First-principles data

Formula, Space group, System, Functional, Remark, Result
Mg4ZrN4, P-1, "interstitial Zr, in the growth that favours it most", r²SCAN with HSE06 band edges, further charges may be stable, formation energy (EF = Eg/2) 1.71 eV
Pd9PtZn2, P4/mmm, -, r²SCAN, -, Vzz(Pt) -6.89 ×10²¹ V/m²; Pt quadrupolar asymmetry parameter ηQ 0.00
RuNiSc6, I4/mmm, -, r²SCAN, -, magnetic Curie temperature 284 K; mean-field ordering temperature 505 K; Curie–Weiss temperature 492 K
PdMn2Zr3, P4/mmm, -, r²SCAN + SOC, -, anisotropy constant K 0.51 MJ/m³; magnetocrystalline anisotropy energy 0.18 meV per magnetic atom; magnetic anisotropy field HK 2.7 T; magnetic hardness parameter 1.71; theoretical maximum energy product 43 kJ/m³
KTeF6, R-3m, -, r²SCAN, -, energy above the ground-state hull 91 meV/atom; energy of cohesion 3.43 eV atom⁻¹; calculated density 3.65 g/cm^3; ΔEf with SOC -2.366 eV atom⁻¹
Np3UTl3S8, R-3m, -, r²SCAN+rVV10, -, mean Bader basin volume V_Bader of Tl 31.4 Å³; mean Bader basin volume V_Bader of U 19.9 Å³; mean Bader basin volume V_Bader of Np 21.0 Å³; mean Bader basin volume V_Bader of S 30.1 Å³
C14H14Cl2HgN2O, P-1, -, r²SCAN+rVV10 shifted to the HSE06 gap, -, Abbe's number 5.7
MgIrZnSi, P63mc, -, r²SCAN, -, Ir quadrupolar coupling constant CQ (absolute value) 81.5 MHz; Ir NQR frequency ν_NQR (highest line) 40.8 MHz
Aurivillius-phase strontium bismuth tantalate, Cmc21, W_Ta, r²SCAN with HSE06 band edges, further charges may be stable, free-to-bound emission linewidth at 300 K (hole capture in charge state 0) 0.62 eV
PtIr2W, Ama2, -, r²SCAN, -, Vzz(Pt) 2.76 ×10²¹ V/m²; Pt quadrupolar asymmetry parameter ηQ 0.16
Au2GdSi2, I4/mmm, -, r²SCAN, -, Vzz(Gd) 0.18 ×10²¹ V/m²; Gd quadrupolar asymmetry parameter ηQ 0.46; Gd quadrupolar coupling constant CQ (absolute value) 5.39 MHz; Gd NQR frequency ν_NQR (highest line) 2.79 MHz; Vzz(Au) -12.5 ×10²¹ V/m²; Au quadrupolar asymmetry parameter ηQ 0.01
PuLi3S3, R-3, -, r²SCAN, -, calculated band gap with SOC 0.66 eV